| Formula | Space group | System | Functional | Quadrupole coupling constant CQ(²⁷Al) [MHz] | Quadrupole asymmetry parameter | Voronoi atomic spin population ρ [electrons] | Atomic s spin population ρs (PAW sphere) [electrons] | Spin-up minus spin-down p occupation in the atom's PAW sphere [electrons] | d-orbital spin population in the atom's PAW sphere [electrons] |
|---|---|---|---|---|---|---|---|---|---|
| wurtzite AlN | P63mc | Hf on Al's site next to S on N's site, charge 0, spin 1, about C3v symmetry, nucleus: Al with 4 N at 1.86 to 1.96 Å, 2.78 Å from the atom with the most spin, mean of 3 alike | hybrid DFT (HSE06) | -4.37 | 0.75 | 0.044 | 0.001 | 0.002 | 0.011 |